Simulation summary

Crystal  Method  Unit-cell edge length a [Å]  expt.
rocksalt CsF  AM05  6.052  a = 6.01 Å (cF8)